Simulation summary

Hf2Sn2S3Se5 (P3m1), Br substituting for Se (site 3 of 5), 1 in 15 by rVV10 (remark: doubtful) → substitution energy -0.30 eV
Mo2Re2S5Te3 (Pm), As substituting for S (site 4 of 5), 1 in 10 by DFT-HSE06 (remark: doubtful: it includes the strain energy of another functional's geometry) → substitution energy 0.29 eV
Mn₂FeTaO₆ (#146), Cr-on-Mn substitution (site 1 of 2), 1 in 8 by DFT-HSE06 (remark: doubtful: it includes the strain energy of another functional's geometry) → substitution energy -0.03 eV
SbAs₃Te₆ (#11), Si-on-As substitution (site 1 of 3), 1 in 12 by PET-OMat-S+D3(BJ) (machine-learned potential) → substitution energy -0.04 eV
Pt₃Al (#127), Mn-on-Al substitution, 1 in 8 by MACE-MPA-0 (machine-learned potential) → substitution energy 1.60 eV
In₂MnTeO₈ (#65), Pb-on-In substitution, 1 in 4 by DFT-r2SCAN → substitution energy 2.62 eV
ScTiNi₄Al₂ (#123), Zr-on-Ti substitution, 1 in 4 by DFT-r2SCAN → substitution energy 0.23 eV
ScHfZr₂N (#10), Sn-on-Zr substitution, 1 in 12 by DFT-PBEsol → substitution energy 1.03 eV
GaB₂P₃ (#156), Zn-on-Ga substitution (site 1 of 2), 1 in 8 by DFT-PBEsol → substitution energy -0.15 eV
WTi₂O₆ (#21), Nb-on-W substitution, 1 in 4 by optB88-vdW (remark: doubtful: it includes the strain energy of another functional's geometry) → substitution energy -3.02 eV
ScTe (#194), Bi-on-Sc substitution, 1 in 16 by OFR2 (remark: doubtful: it includes the strain energy of another functional's geometry) → substitution energy 3.60 eV
VMo₂NbSe₈ (#187), P-on-Se substitution (site 4 of 4), 1 in 24 by r²SCAN+D3(BJ) (remark: doubtful) → substitution energy 1.45 eV
In₃GaSb₄ (#5), Te-on-Sb substitution (site 1 of 2), 1 in 12 by DFT-PBEsol → substitution energy -0.26 eV
SrZrPdTe₃ (#11), Sn-on-Pd substitution, 1 in 4 by GAM (remark: doubtful: this method may have relaxed the cell to another structure than the given one) → substitution energy 1.32 eV
Zr₆PdBi₂ (#157), Cd-on-Bi substitution, 1 in 6 by SevenNet-l3i5 (machine-learned potential) → substitution energy 0.98 eV
CdHgZnS₃ (#4), Ag-on-Hg substitution, 1 in 6 by r²SCAN+SOC (remark: doubtful: it includes the strain energy of another functional's geometry) → substitution energy 1.05 eV
Bi₈Se₃ (#12), Cl-on-Se substitution (6-fold site), 1 in 9 by vdW-DF2 (remark: doubtful) → substitution energy -0.72 eV
Mg₂Ni₃O₈ (#12), S-on-O substitution (next to 1 Mg and 2 Ni), 1 in 16 by DFT-r2SCAN (remark: doubtful) → substitution energy 1.70 eV
rocksalt InSe (#225), Lu-on-In substitution, 1 in 16 by rev-vdW-DF2 (remark: doubtful: it includes the strain energy of another functional's geometry) → substitution energy -2.71 eV
Zn₈S₅Se₃ (#25), As-on-Se substitution (site 2 of 2), 1 in 6 by N12 (remark: doubtful: it includes the strain energy of another functional's geometry) → substitution energy 2.05 eV
Ti₃GeO₈ (#115), Ta-on-Ti substitution (site 1 of 2), 1 in 12 by DFT-HSE06 (remark: doubtful: it includes the strain energy of another functional's geometry) → substitution energy 1.46 eV
Fe₂PtPdSi₂ (#99), Zn-on-Fe substitution, 1 in 8 by DFT-PBEsol → substitution energy 0.65 eV
AgCu₂PS₄ (#31), Co-on-Ag substitution, 1 in 4 by DFT-PBEsol → substitution energy 0.62 eV
Cd₄SSe₃ (#156), Ag-on-Cd substitution (site 3 of 8), 1 in 24 by DFT-HSE06 (remark: doubtful: it includes the strain energy of another functional's geometry) → substitution energy 2.18 eV
Ta₂Mo (#12), W-on-Mo substitution, 1 in 12 by DFT-HSE06 → substitution energy 0.24 eV
CuAl₇ (#123), Au-on-Cu substitution, 1 in 4 by DFT-PBEsol → substitution energy -0.44 eV
SrMg₄Y₃ (#123), Cd-on-Mg substitution, 1 in 16 by WC (remark: doubtful: it includes the strain energy of another functional's geometry) → substitution energy -0.58 eV
Ga₃P₂As (#156), Al-on-Ga substitution (site 2 of 6), 1 in 24 by DFT-r2SCAN → substitution energy -0.43 eV
MgZn₄O₅ (#160), N-on-O substitution (site 2 of 5), 1 in 20 by DFT-PBEsol → substitution energy 4.36 eV
Pt₂Ge (#157), Au-on-Pt substitution (11-fold site), 1 in 18 by PET-OMat-S (machine-learned potential) → substitution energy 0.43 eV
Au7In6Sn2 (R3), Zn substituting for In (11-fold site), 1 in 12 by DFT-HSE06 → substitution energy -0.18 eV
CsTe (#55), P-on-Te substitution, 1 in 16 by DFT-PBEsol → substitution energy 1.83 eV